[HSE06 hybrid DFT] Mg4RhZn (No. 123): formation energy = -0.29 eV per atom